Calculated properties

When an isolated pair of neutral K and Zr atoms (lowest electronic state found, spin-unrestricted) is calculated with scalar-relativistic r2SCAN (remark: spin-contaminated, so the true ground state's may differ), the net number of unpaired spins at a separation of 0.3 Å is 3. When the tin–tantalum neutral-atom pair in isolation (lowest electronic state found, spin-unrestricted) is calculated with scalar-relativistic r2SCAN, the net number of unpaired spins at a separation of 1 Å is 1, the net number of unpaired spins at a separation of 1.1 Å is 1, the net number of unpaired spins at a separation of 1.2 Å is 3, the net number of unpaired spins at a separation of 1.3 Å is 3, the net number of unpaired spins at a separation of 1.4 Å is 3 and the net number of unpaired spins at a separation of 1.5 Å is 3.